Calculated properties

At the r2SCAN level, phosphorus in an interstitial position in magnesium aluminate spinel (remark: this charge state isn't settled) shows a distance from the P atom to its nearest neighbour, O (charge +3) of 1.58 Å, a distance from the P atom to its nearest neighbour, O (charge 0) of 1.62 Å and a distance from the P atom to its nearest neighbour, O (charge -1) of 1.68 Å.
According to rev-vdW-DF2//r2SCAN+rVV10, the reaction O-Al(NMe2)2* + NH3 → O-Al(NH2)(NMe2)* + HNMe2 (co-reactant's ligand exchange; following O-H* + Al(NMe2)3 → O-Al(NMe2)2* + HNMe2; the grafted Al is bonded to one O and one OH of the surface) on (101)-oriented alpha-cristobalite SiO₂ with a silanol number of 4.9 OH/nm2 (all single silanols) (lateral cell size 1.63 nm²) (remark: r2SCAN+rVV10 missed its lab check on barriers; a higher saddle may lie on the way; the path ends above the lowest product, and the step's own rise may be far lower; the saddle covers only a later part of the step) has an overall barrier (largest rise from any state to a later one, desorption included) of 1.79 eV.
According to rev-vdW-DF2, N2H4 adsorbed on Ru(0001) precovered with 5.9 Cl per nm² (1.02 nm² cell) has a shortest bond from adsorbate N to surface Ru of 2.17 Å, a longest N-H bond length within the adsorbate of 1.04 Å and a N-N bond length within the adsorbate of 1.47 Å.
According to dielectric-dependent range-separated hybrid r2SCAN, an adatom of Si on free-standing monolayer 1T-SnS2 (remark: a further charge may be stable; a charge is only barely stable) has a most stable charge with Fermi level in mid gap of 1 e, a highest stable charge of 2 e and a lowest stable charge of -2 e.
According to TASK, O interstitial near the o-HfO₂(100)/a-SiO₂ interface (0.1 Å into the orthorhombic HfO2 from interface 1, bonded to 4 Hf at charge +1, bonded to 3 Hf at charge -2) (remark: one site in one model; the defect moves or rebonds away from this site; its depth differs with its charge; the same calculation in HSE06 missed its lab check) has an effective correlation energy U (charge 0) of 1.91 eV and an effective correlation energy U (charge -1) of -1.43 eV.
According to r2SCAN molecular dynamics, one impact of a neutral 25 eV Ar atom on freestanding graphene (projectile launched perpendicular to the surface, aimed to miss one top-layer carbon atom by 0.76 Å and another by 0.86 Å, 0 K target, depths taken from the highest host atom, negative above it) (remark: one trajectory, not a mean) has a kinetic energy of the projectile (at 1.2 fs) of 25.03 eV, a kinetic energy of the projectile (at 7.1 fs) of 24.71 eV, a kinetic energy of the projectile (at 13.1 fs) of 22.12 eV, a kinetic energy of the projectile (at 20 fs) of 12.30 eV, a kinetic energy of the projectile (at 23.6 fs) of 6.70 eV and a kinetic energy of the projectile (at 46.2 fs) of 0.53 eV.
According to r2SCAN ΔSCF on r2SCAN+rVV10 geometries, a surface N atom (bonded to 4 Ga; 0.1 Å below the adsorbate-free surface's top heavy atom) beside reacted NF3 (split into N2 (with N from the slab, on Ga) and 3 × F (on Ga)) on bare GaN(10-10) (coverage 1.01 per nm²) (remark: its lab check passed, but had no case like this; other products may be lower) has a core-level N 1s binding energy (from the vacuum level of the adsorbate-free surface, calibrated to one measured line) of 401.47 eV, a core-level N 1s binding-energy shift (relative to the substrate's own line) of -0.32 eV, an initial-state part of the N 1s shift (relative to the substrate's own line) of -0.41 eV and a final-state (screening) part of the N 1s shift (relative to the substrate's own line) of 0.09 eV.
At the BEEF-vdW on rescaled rev-vdW-DF2 geometries level, P substituted for one Ti atom 2.2 Å below the TiN(100) surface (remark: the same calculation in rev-vdW-DF2 missed its lab check on pure metals) shows a substitution energy (P taken from gaseous PH3 minus 3/2 H2, Ti returned to solid Ti) of 5.60 eV and a segregation energy (from the like site 4.2 Å deep, negative if this site is favored) of -0.01 eV.
According to r2SCAN+rVV10, a surface O atom (bonded to H and Zn, and to Sn of the adsorbate; donating an H bond to O; 0.6 Å above the adsorbate-free surface's top heavy atom) beside the adsorbed product of the step O-SnCl3* + H2O → O-SnCl2(OH)* + HCl (earlier: SnCl4 binds at O-H and loses Cl as HCl) on hydroxylated wz-ZnO(0001) (5.6 μ-OH nm⁻²) (areal coverage of 0.92 per square nanometer) (remark: the slab has an unscreened polarization field; the product may have lower forms) has a bond length O-H of 1.01 Å, a bond length O-Zn of 2.01 Å, a bond length O-Sn (to the adsorbate) of 2.02 Å and a hydrogen-bond length from H to its acceptor (donated to O) of 1.63 Å.
According to r2SCAN, 4H-SiC (P63mc) with Zn on 2.78% of the C sites (1.3×10²¹ cm⁻³) (periodic array of neutral dopants, site beside 4 Si (hexagonal), at the undoped r2SCAN lattice, site symmetry 3m, no spin-orbit coupling) (remark: not checked against measurements; another form is close in energy, and other methods may prefer it) has a calculated mean energy of the second-lowest impurity band in the gap (above the valence band edge) of 1.51 eV, a calculated bottom of the second-lowest impurity band in the gap (above the valence band edge) of 1.31 eV, a calculated top of the second-lowest impurity band in the gap (above the valence band edge) of 2.19 eV, a filling of the second-lowest impurity band in the gap of 81 %, a share on Zn of the second-lowest impurity band in the gap of 28 % and a share on Zn's neighbors of the second-lowest impurity band in the gap of 29 %.
According to HSE06 on r2SCAN geometries, a Zn atom (bonded to 4 O; to 5 O without the defect; 2.30 Å from the defect) at an O vacancy (charge +2; the missing O was bonded to 1 Ga and 3 Zn; nearest metals Zn at 2.3 Å, Zn at 2.4 Å, Zn at 2.6 Å, Ga at 3.0 Å and Zn at 3.4 Å) in a-InGaZnO (In:Ga:Zn = 2:1:3) (remark: such values missed their lab check; a learned potential made the glass) has a quadrupole coupling C_Q of ⁶⁷Zn of -16.6 MHz.
According to r2SCAN, Y on La's site next to interstitial H in hexagonal La2O3 in P-3m1 (charge +1, C1 symmetry, local vibrational mode: the 3rd highest of 3, a bend or wag of H across its bond to O) has a harmonic wavenumber of 667 cm-1.
According to optB88-vdW//rev-vdW-DF2, the reaction Co(tmeda)Cl2(g) + H2O(g) → Co(s) + tmeda(g) + 1/2 O2(g) + 2 HCl(g) (tmeda: tetramethylethylenediamine) (remark: this method missed its lab check, putting depositions too far uphill) has an electronic reaction energy of 3.27 eV, a reaction free energy with each gas at 1 bar (200 °C) of 2.05 eV, a reaction free energy with each gas at 1 bar (300 °C) of 1.86 eV and a reaction free energy with each gas at 1 bar (400 °C) of 1.66 eV.
According to rev-vdW-DF2//r2SCAN+rVV10, the reaction Zr* + F* + iPrOH(g) → Zr(OiPr)* + HF(g) at the added Zr atom (originally bonded to 6 F) on β-ZrF4(100) with one added ZrF4 unit (1.54 nm² cell) (remark: not checked against measurements) has a reaction energy of the ligand's uptake of 0.10 eV.
At the RPBE at r2SCAN's lattice level, N on P's site next to O on P's site in zinc-blende GaP in F-43m (charge +1, Cs symmetry) shows a bond length N-Ga (the shortest at the defect, 64-site cell, one k-point) of 1.974 Å and a mean distance from O to 3 Ga neighbours (for the defect's O, 64-site cell, one k-point) of 2.042 Å.
According to r2SCAN+rVV10, polar orthorhombic (Pca21) Hf0.5Zr0.5O2 with C on 1.56% of the anion sites and compensating vacancies on 1.56% of the O sites (stress-free, one quasi-random Hf16Zr16CO62 cell, uniform polarization reversal with oxygen crossing the cation planes, through Pbcm) (remark: not checked against measurements) has a switching barrier of 173.5 meV per formula unit, an energy of the reversed state relative to the start, with the dopants left in place of -3.8 meV per formula unit and a spontaneous polarization (half the charge switched along c) of 74.0 μC/cm².
At the HSE06 level, gold substituting for titanium in rhombohedral barium titanate in R3m shows a highest stable charge of 1 e and a lowest stable charge of -3 e.
According to r2SCAN, an O atom (bonded to 1 In and 3 Zn; 3.19 Å from the defect) at an O vacancy holding two H (charge +2; as one H on metal and a hydroxyl; the missing O was bonded to 2 In and 2 Zn; nearest metals Zn at 1.9 Å, In at 2.4 Å, Zn at 2.7 Å, In at 2.7 Å and Zn at 3.1 Å) in amorphous In-Zn oxide (In:Zn = 1:2) (remark: not checked against measurements; a learned potential made the glass; without the cell's charged background, about 0.2 eV higher per unit of positive charge; with the core hole its sign may differ) has an initial-state O 1s binding-energy shift (relative to its element's mean in the defect-free film) of -0.28 eV and an initial-state O 1s binding-energy shift (relative to the same atom without the defect) of 0.07 eV.
At the r2SCAN+rVV10 level, the fluorinated monoclinic HfO₂(001) surface bearing 7.6 bridging F/nm², after 1.9 O/nm² were each substituted by 2 F (A = 1.05 nm² per surface cell) (remark: a rebuilt layer, which a real surface needn't reach; from a provisional projection; the starting surface has a lower form) shows a mean F-Hf ICOHP (added F bonded to 1 Hf) of -7.35 eV and a mean F-Hf bond order ICOBI (added F bonded to 1 Hf) of 0.87.
At the transition-state theory on HSE06-D3(BJ)//r2SCAN+rVV10 level, the reaction OH* + N2H4 → NHNH2* + H2O (surface group's replacement) on hydroxylated rutile SnO₂(110) with 4.7 terminal OH and 4.7 μ-OH per nm² (lateral cell area of 1.29 nm²) (remark: not checked against measurements; a spin crossing wasn't calculated; charge probably enters the slab's conduction band, so it's sensitive to the k-mesh and method; its electronic state is in doubt; sensitive to the slab's thickness) shows a log10 of the rate constant of crossing the barrier in s⁻¹ (from the adsorbed state, 300 °C) of 1.9 and a log10 of the rate constant of crossing the barrier in s⁻¹ (from the adsorbed state, 400 °C) of 3.6.
According to r2SCAN, argon in an interstitial position in cubic boron arsenide in F4̄3m has a Bader charge of the Ar atom (defect charge +1) of -0.17 e and a Bader charge of the Ar atom (defect charge 0) of -0.20 e.
At the ωB97M-V//ωB97X-D3(BJ) level, gaseous WH4Cl shows a ground-state spin multiplicity of 2.
At the r2SCAN level, a recoil event initiated on the selenium sublattice of tungsten diselenide (2H polytype, 3-fold W-coordinated, 150-atom supercell at 0 K, r2SCAN+rVV10 lattice constants, recoil along [-0.18 -0.82 1 0.12], 50° from the nearest bond direction, impact parameter 0.8 Å to the W atom 4.1 Å ahead, single trajectory at a 51.4 eV recoil) (remark: not checked against measurements) shows an energy stored in the relaxed damage of 6.88 eV.
At the r2SCAN+rVV10 level, an O atom (bonded to C; one of 2 alike) of intact adsorbed CoCp(CO)2 on clean GaAs(110) surface (areal coverage of 0.74 per square nanometer) shows a bond length O-C of 1.15 Å and a height above the adsorbate-free surface's top heavy atom of 1.8 Å.